First-principles data

Crystal, Symmetry, Case, Method, Polarization extinction ratio (PER) of the wire grid at 334 nm [dB], Wire-grid transmittance T at λ = 334 nm [%]
Rh2WO6, P42/mnm, "gap: HSE06, wavelength: 334, period: 90, width: 27, height: 137", "Meep, on r2SCAN+U with the gap of HSE06", 25.8, 66